Crystal  Space group  Case  Method  Remark  Surface energy σ [J m-2]
(111)-oriented cubic Sc6InGa surface  Fm-3m, No. 225  -  DFT-r2SCAN  -  1.24
Sr4Ti3Nb2O15  R-3m  (01-18) surface  DFT-r2SCAN  -  1.16
Nd2Ru5B4  Fmmm  (130) surface  DFT-r2SCAN  -  2.02
(01-1)-oriented triclinic Ba7Sr6Hg(O2)14 surface  P1, No. 1  -  DFT-r2SCAN  may be polar  0.51
(0001)-oriented rhombohedral Sc3GaO6 surface  R-3, No. 148  -  DFT-r2SCAN  -  1.58
(211)-oriented cubic HfRe surface  Pm-3m, No. 221  -  DFT-r2SCAN  -  2.98
CaThSi2  C2/c  (22-1) surface  DFT-r2SCAN  -  0.93
Al3BN4  Cm  (11-1) surface  r²SCAN+rVV10  -  2.12
(201)-oriented tetragonal V2Ga5 surface  P4/mbm, No. 127  -  r²SCAN+rVV10  -  1.78
Li4(BH4)(NH2)3  I213  (100) surface  DFT-r2SCAN  -  0.29
(100)-oriented orthorhombic Nd3NS3 surface  Pnma, No. 62  -  DFT-r2SCAN  -  0.48
(001)-oriented orthorhombic SiH2S surface  Amm2, No. 38  -  r²SCAN+rVV10  may be polar  0.20
(311)-oriented cubic Zn2InCl5 surface  Fd-3m, No. 227  -  r²SCAN+rVV10  -  0.25
Ra2RhH6  Fm-3m  (331) surface  DFT-r2SCAN  -  0.49
(001)-oriented monoclinic CsCdInS3 surface  C2/c, No. 15  -  r²SCAN+rVV10  -  0.30
BaCo2P4  I4/mmm  (211) surface  DFT-r2SCAN  -  0.81
monoclinic Y2O2(CO3)  C2/c, No. 15  (11-2) slab  DFT-r2SCAN  -  1.14
(111)-oriented cubic TiFeCuSb surface  F-43m, No. 216  -  DFT-r2SCAN  -  0.68
(10-15)-oriented hexagonal Mo2Tc2C3 surface  P-6m2, No. 187  -  DFT-r2SCAN  -  3.46
(11-21)-oriented hexagonal ErMgAg surface  P-62m, No. 189  -  DFT-r2SCAN  -  1.06
(110)-oriented orthorhombic Rb2ZnSnO4 surface  C222_1, No. 20  -  DFT-r2SCAN  -  0.35
KTiO2  R-3m  (10-14) surface  DFT-r2SCAN  -  0.47
(210)-oriented antiperovskite Mg3SbN surface  -  -  DFT-r2SCAN  -  1.11
(02-21)-oriented rhombohedral InNbO3 surface  R3m, No. 160  -  r²SCAN+rVV10  -  0.58